Within r2SCAN on HSE06 geometries, the H_i defect in alpha-quartz silica (charge 0, spin 1/2, about C2 symmetry, nucleus: Si with 4 O at 1.61 Å, 2.81 Å from the atom with the most spin, mean of 2 alike) (remark: this charge is never the stable one; the isotropic part lacks core polarization) is found to have an isotropic ²⁹Si hyperfine coupling a of 1.50 MHz and an axial ²⁹Si hyperfine coupling b (A∥ = a + 2b) of -0.69 MHz. Within r2SCAN with semicore states, a Ga atom (bonded to 6 O at 1.92 to 2.14 Å) in InGaZnO4 in the amorphous phase (undefected host, quenched structure no. 5) (remark: such values missed their lab check; a learned potential made the glass) is found to have a quadrupole coupling C_Q of ⁷¹Ga of -9.8 MHz.